PBE+D3(BJ) predicts that monoclinic TiSnSe4 (P2/m, #10) has a lattice constant a of 5.842 Å, a lattice constant b of 3.637 Å, a lattice constant c of 6.580 Å, a density of 5.730 g/cm³, a mean distance to the nearest neighbour of 2.596 Å and a β of the conventional cell of 90.29 °.

DFT (LDA) gives the (110) facet of cubic Li3As (Fm-3m, #225) (10.8 Å film) (remark: doubtful: it includes the strain energy of another functional's geometry) a surface energy of 0.79 J/m².

DFT (LDA) gives a neutral vacant iodine site in tetragonal MgScSe2I (I-4m2, #119) (25-atom cell, from the pure elements) a formation energy of 3.26 eV.

DFT-PBEsol gives cubic ordered Zn0.25Cd0.75Te (Pm-3m, #221) (remark: doubtful: the cell and its end members may not have kept one structure) an energy of mixing from CdTe and ZnTe in the Fm-3m structure of 22.30 meV/atom.

DFT-PBE predicts that the (10-10) facet of trigonal Sc2AlN3 (P-3m1, #164) (10.7 Å film) has an electron affinity of 2.95 eV.

PBE+D4 gives the (11-20) surface of wurtzite BP (P63mc) (4.8 Å film) a surface energy of 2.20 J/m².

HSE06@PBE gives the (010) facet of orthorhombic GaNbO4 (Cmmm, #65) (6.7 Å film) an ionization energy of 8.47 eV.

DFT (LDA) gives germanium substituting for arsenic in hexagonal K3As (P63/mmc, #194) (1 in 6) (remark: doubtful: the moment doesn't fit the electron count, so bands are partly filled on this k-mesh) a net spin moment of the cell of 1.25 μB and a largest spin moment on one atom of 0.795 μB.

DFT-PBE gives CsCl-type CoFe a magnetic moment of 2.25 μB per atom. When it is measured, the saturation moment per atom is 2.4 μB (nearly complete atomic order).

DFT-r2SCAN predicts that cobalt substituting for platinum in orthorhombic Ir7Pt (Cmmm, #65) (1 in 4) has a lattice constant a of 5.449 Å, a lattice constant b of 7.708 Å, a lattice constant c of 5.449 Å, a mean distance from the doped site to its 12 nearest neighbours of 2.693 Å and a change in volume per atom of -0.770 %.

rVV10 predicts that Na2Zn2AsSb (P4mm) (remark: doubtful) has a density of states within about 0.4 eV of the Fermi level of 0.083 states/eV per atom.

DFT (LDA) predicts that a neutral Se-on-Bi antisite (site 3 of 3) in nevskite (BiSe) (P-3m1) (36-atom cell, Bi-rich) (remark: doubtful: it includes the strain energy of another functional's geometry) has a formation energy of 2.36 eV.

DFT (LDA) gives α-MgSO4 a hole mass (harmonic mean over directions) of 2.553 m_e.

PBE+D3(BJ) predicts that monoclinic Ta2PdS6 (C2/m, #12) has a formation energy of -0.97 eV per atom.

MACE-MPA-0 (machine-learned potential) predicts that CuZnS2 (Pmc21) has a volume of 19.2 Å³ per atom.

DFT-PBE predicts that trigonal CdMn3Se4 (P3m1, #156) (under +2.4% of biaxial strain in the (0001) plane) has a lattice constant a of 4.356 Å and a lattice constant c of 13.40 Å.